elementary reaction Rh(acac)3(ads) → Rh(acac)2(ads) + acac(ads) on the Rh(100) surface, acac: acetylacetonate by harmonic transition-state theory on RPBE//rev-vdW-DF2 (remark: DFT didn't follow the whole path) => log10 of the backward rate constant in s⁻¹ (300 °C, per site at unit coverages) 0.5, log10 of the reaction probability per collision from the gas (300 °C) -22.5
o-HfO2 (space group Pca21), La_Hf–Ta_Hf center, charge -1, spin 1/2, about C1 symmetry, nucleus: La with 8 O at 2.21 to 2.89 Å, part of the defect, 3.57 Å from the atom with the most spin by DD-PBE0 on HSE06 geometries (remark: hardly checked against measurements for such a metal; the electron may be partly the host's own; the isotropic part lacks core polarization) => isotropic ¹³⁹La hyperfine coupling a -9.10 MHz, axial ¹³⁹La hyperfine coupling b (A∥ = a + 2b) 1.03 MHz
zinc-blende GaAs (space group F-43m), interstitial Cl, charge +1 by r2SCAN + T-matrix (remark: not checked against measurements; the defect's scattering is probably a little low; a charged defect's resonance can depend on the cell's size; rough, as an atom is too loosely held to be harmonic) => lowest resonant phonon-scattering frequency (sharp or broad, from the scattering phase shifts) 1.2 THz
4H-SiC, point defect Ag_Si, 4H polytype, charge -2, spin 1/2, on the hexagonal site of Si, about C1 symmetry, nucleus: C with 4 Si at 1.87 to 1.90 Å, 2.91 Å from the atom with the most spin by r2SCAN on HSE06 geometries => net spin on the atom (in its Voronoi cell) 0.050 electrons